Calculated properties

With r2SCAN, we obtain for Zn4Mg7Ca3 (No. 12) a Mg–Zn nearest-neighbor distance of 2.79 Å and a Ca–Zn nearest-neighbor distance of 3.15 Å.
With r2SCAN, we obtain for AgKSO4 (No. 173) a S–O nearest-neighbor distance of 1.47 Å, an Ag–O nearest-neighbor distance of 2.32 Å and a K–O nearest-neighbor distance of 2.82 Å.
Calculations on TiNiRhAu (Pmmm) with r2SCAN yield a Ni–Au nearest-neighbor distance of 2.62 Å and a Ti–Rh nearest-neighbor distance of 2.62 Å.
Calculations on CaGeTe2 (P4/mmm) with r2SCAN+rVV10 yield a Ca–Te nearest-neighbor distance of 3.08 Å and a Ge–Te nearest-neighbor distance of 3.08 Å.